Simulation summary

Q: What does anisotropic Eliashberg theory in r2SCAN give for monoclinic AsSc6Se5 (C2/m)?
A: The superconducting temperature by anisotropic Eliashberg theory in r2SCAN, with any correction for spin-orbit coupling is 0.5 K.